DFT results

Crystal, System, Method, Remark, Reaction energy ΔE for taking up the ligand [eV]
β-ZrF4(100) plus one ZrF4 formula unit, "reaction Zr* + F* + Hhfac(g) → Zr(hfac)* + HF(g) at the added Zr atom (originally bonded to 6 F), in-plane supercell area: 1.54 nm2", ωB97M-V//r2SCAN+rVV10, not checked against measurements, -0.60
"fluorinated α-Al2O3(0001), with 10.2 F per nm²", "reaction Al(NMe2)* + F* + HNMe2(g) → Al(NMe2)2* + HF(g) at a top Al atom (originally bonded to 3 F and 3 O), in a rebuilt form of the surface, 1.37 nm² cell", RPBE//r2SCAN+rVV10, "not checked against measurements; the starting site has a lower form; the surface has many rebuilt forms, and lower ones may exist", 1.11
am-HfO2 with 6.7 F per nm² of surface, "reaction HfH2* + F* + SiH4(g) → HfH3* + SiH3F(g) at a top Hf atom (originally bonded to 5 F and 1 O), in-plane supercell area: 1.19 nm2", HSE06-D3(BJ)//r2SCAN+rVV10, "not checked against measurements; one patch of a glass that a learned potential made; the surface is metastable, as it has a lower form", 0.87
fivefold site of GaF3(01-12), "reaction Ga(OCH3)* + F* + CH3OH(g) → Ga(OCH3)2* + HF(g) at a top Ga atom (originally bonded to 5 F), in-plane supercell area: 2.01 nm2", HSE06-D3(BJ)//r2SCAN+rVV10, not checked against measurements; a state may be metastable, 0.26
InF3(01-12), "reaction In* + F* + HCOOH(g) → In(HCOO)* + HF(g) at a top In atom (originally bonded to 6 F), 1.17 nm² cell", RPBE//r2SCAN+rVV10, not checked against measurements, -0.30
am-SiO2 with 4.1 F per nm² of surface, "reaction Si* + F* + Al(CH3)3(g) → Si(CH3)* + AlF(CH3)2(g) at a top Si atom (originally bonded to 3 O and 1 F), in-plane supercell area: 1.45 nm2", ωB97M-V//r2SCAN+rVV10, not checked against measurements; one patch of a glass that a learned potential made, -0.72
"fluorinated β-Ga2O3(010), with 11.6 F per nm²", "reaction Ga* + F* + Si(CH3)3(OCH3)(g) → Ga(OCH3)* + SiF(CH3)3(g) at a top Ga atom (originally bonded to 3 F and 2 O), 1.37 nm² cell", RPBE//r2SCAN+rVV10, "not checked against measurements; the surface is metastable, as it has a lower form", -0.57
fluorinated monoclinic HfO2(-111) surface at a F coverage of 18.3 nm⁻², "reaction Hf(OCH3)3* + F* + CH3OH(g) → Hf(OCH3)4* + HF(g) at a top Hf atom (originally bonded to already come out onto the surface, 6.3 Å from its site, and has 6 F), reconstructed surface, 1.31 nm² cell", ωB97M-V//r2SCAN+rVV10, "not checked against measurements; includes a rearrangement of the surface; the surface has many rebuilt forms, and lower ones may exist; the surface is metastable, as it has a lower form", 0.18
fluorinated monoclinic ZrO2(-111) surface at a F coverage of 18.0 nm⁻², "reaction Zr* + F* + Hhfac(g) → Zr(hfac)* + HF(g) at a top Zr atom (originally bonded to already come out onto the surface, 6.4 Å from its site, and has 6 F), reconstructed surface, 1.33 nm² cell", ωB97M-V//r2SCAN+rVV10, "not checked against measurements; the surface has many rebuilt forms, and lower ones may exist; the surface is metastable, as it has a lower form", -0.68
α-AlF3 (01-12) surface with one additional AlF3 unit on it, "reaction AlI2* + F* + HI(g) → AlI3* + HF(g) at the added Al atom (originally bonded to 5 F), in-plane supercell area: 1.92 nm2", r2SCAN+rVV10, not checked against measurements; a state may be metastable, 0.61
fluorinated rutile SnO2(110) (9.3 F/nm²), "reaction Sn(acac)2* + F* + Sn(acac)2(g) → Sn(acac)3* + SnF(acac)(g) at a top Sn atom (originally bonded to 5 O and 1 F), in-plane supercell area: 1.29 nm2", r2SCAN+rVV10, not checked against measurements; a state may be metastable; crowded by its periodic images; sensitive to the slab's thickness, 0.62
HfF4(100) with one added HfF4 unit, "reaction Hf(hfac)2* + F* + Hhfac(g) → Hf(hfac)3* + HF(g) at the added Hf atom (originally bonded to 6 F), 1.52 nm² cell", ωB97M-V//r2SCAN+rVV10, not checked against measurements; a state may be metastable; crowded by its periodic images, 0.13
(10-14) NiCl2 surface, "reaction Ni(CNCH3)* + CNCH3(g) → Ni(CNCH3)2* at a top Ni atom (originally bonded to 5 Cl), in-plane supercell area: 1.44 nm2", r2SCAN+rVV10, not checked against measurements, -0.76
bare bixbyite In2O3(111), "reaction InCl3* + NMe3(g) → InCl3(NMe3)* at a top In atom (originally bonded to 5 O), 1.78 nm² cell", RPBE//r2SCAN+rVV10, not checked against measurements; a state may be metastable; the last uptake includes an O atom's return to its site, -0.95
ZnF2(110) with a single ZnF2 unit added, "reaction Zn* + F* + HCl(g) → ZnCl* + HF(g) at the added Zn atom (originally bonded to 5 F), in-plane supercell area: 1.65 nm2", HSE06-D3(BJ)//r2SCAN+rVV10, not checked against measurements, -0.53
(010) YF3 surface, "reaction Y* + F* + Sn(acac)2(g) → Y(acac)* + SnF(acac)(g) at a top Y atom (originally bonded to 8 F), in-plane supercell area: 1.66 nm2", HSE06-D3(BJ)//r2SCAN+rVV10, not checked against measurements, -0.39